Crystal	Functional	Shortest distance to an Cu atom at the most stable adsorption site [Å]	Height h at the preferred adsorption site, above the top atom of the clean surface [Å]	Bader charge in the most favourable adsorption site [e]	abs(ms) of the adatom from Hirshfeld partitioning, lowest-energy adsorption site [Bohr magnetons]
lone Ag ad-atom on Cu(110)	r2SCAN+rVV10	2.56	1.38	-0.06	0.00